{"formula": "Ba2Sn2Bi", "sg": "Cmmm", "xc": "r²SCAN+rVV10", "C44 [GPa]": 9.9, "C55 [GPa]": 29.5, "C66 [GPa]": 9.1}
{"formula": "TmRhB4", "sg": "Pbam", "xc": "DFT (r2SCAN)", "elastic shear modulus [GPa]": 160, "Young's modulus (Y) [GPa]": 388, "lateral contraction ratio ν": 0.22, "density [g/cm³]": 8.77, "bulk modulus of elasticity [GPa]": 228, "universal anisotropy index A^U": 0.23}
{"formula": "La12Ni6O25", "sg": "C222", "xc": "r²SCAN+U", "mean Bader charge on lanthanum atoms [e]": 2.10, "mean Bader charge on nickel atoms [e]": 1.33, "mean Bader charge on oxygen atoms [e]": -1.33}
{"formula": "CaGa2Sb2", "sg": "R-3m", "xc": "r²SCAN+rVV10", "mean Bader charge on calcium atoms [e]": 1.41, "mean Bader charge on gallium atoms [e]": 0.31, "mean Bader charge on antimony atoms [e]": -1.02}
{"formula": "ScNbCo2Bi2", "sg": "Pmn21", "xc": "DFT (r2SCAN)", "Pugh's ductility index (B/G)": 1.86, "longitudinal wave speed cL [km s⁻¹]": 4.68, "transverse acoustic velocity [km s⁻¹]": 2.62, "vm [km s⁻¹]": 2.92, "T_Debye [K]": 326, "minimum lattice thermal conductivity κ_min [W/m-K]": 0.78}
{"formula": "V5Cr4Co", "sg": "P4/mmm", "xc": "DFT (r2SCAN)", "unscreened intraband plasma energy [eV]": 4.65, "minimum unscreened plasma energy over polarizations [eV]": 3.70, "lowest bulk plasmon energy [eV]": 10.55, "solar absorptance αs (opaque) [%]": 41, "VLT (10 nm film) [%]": 13, "spectral extent of optical hyperbolicity [eV]": 0.00}
{"formula": "ZrH2S", "sg": "R3m", "xc": "DFT (r2SCAN)", "volume [Å³ per atom]": 11}
{"formula": "KFe(SO5)(SO4)", "sg": "P21/m", "xc": "hybrid DFT (HSE06)", "theoretical bandgap [eV]": 2.8}
{"formula": "Pd5SnTe2", "sg": "I4/mmm", "xc": "hybrid DFT (HSE06)", "theoretical bandgap [eV]": 0.0}
{"formula": "Cs2PbCl6", "sg": "Fm-3m", "xc": "r²SCAN+rVV10", "K0 [GPa]": 16}
{"formula": "Nb2FeB2", "sg": "Cmmm", "xc": "DFT (r2SCAN)", "formation energy [eV atom⁻¹]": -0.6}
{"formula": "Cu4AuZn4", "sg": "I4/mmm", "xc": "DFT (r2SCAN)", "total DOS at the Fermi energy calculated with SOC [per eV per atom]": 0.28}
{"formula": "AlW4S8", "sg": "F-43m", "xc": "DFT (r2SCAN)", "unscreened intraband plasma energy [eV]": 1.04, "solar absorptance αs (opaque) [%]": 69, "VLT (10 nm film) [%]": 47, "average interband dielectric loss factor ε″ over the 800–2500 nm band": 1.1}
{"formula": "ZrNI", "sg": "R-3m", "xc": "r²SCAN+rVV10", "modulus of the nitrogen nuclear quadrupole coupling e²Qq/h [MHz]": 0.633, "frequency of the uppermost N NQR line [MHz]": 0.475, "Vzz at the I nucleus [×10²¹ V/m²]": 17.7, "iodine electric field gradient (EFG) asymmetry parameter": 0.00, "modulus of the iodine nuclear quadrupole coupling e²Qq/h [MHz]": 294, "frequency of the uppermost I NQR line [MHz]": 88.1}
{"formula": "LuNi2B2", "sg": "C2/c", "xc": "DFT (r2SCAN)", "formation energy [eV atom⁻¹]": -0.6}
{"formula": "RbNiNp2S4", "sg": "Cmcm", "xc": "DFT (r2SCAN)", "magnitude of the Ni spin magnetic moment with spin-orbit coupling [μB]": 0.58, "magnitude of the Np spin magnetic moment with spin-orbit coupling [μB]": 3.32, "spin contribution to the total magnetic moment with SOC [μB per formula unit]": 6.75}